DFT results

formula & symmetry & functional & theoretical energy band gap [eV] \\
\hline
Ca2RhO4 & Cmce & DFT (r2SCAN) & 0.00 \\
BeWO$_4$ & #13 & hybrid DFT (HSE06) & 4.77 \\